Simulation summary

Nb8TaW3 (C2/m)
functional: PBEsol
average distance from W to its 8 nearest neighbors: 2.782 Å
average distance from Ta to its 8 nearest neighbors: 2.801 Å

Ti3V3Mo2WCo3 (Imm2)
functional: r2SCAN
average distance from W to its 8 nearest neighbors: 2.605 Å

Ta3Nb3Mo2WMn3 (Imm2)
functional: r2SCAN
average distance from W to its 8 nearest neighbors: 2.726 Å

ordered VMo0.75W0.25 (Fmmm)
functional: r2SCAN
average distance from W to its 8 nearest neighbors: 2.658 Å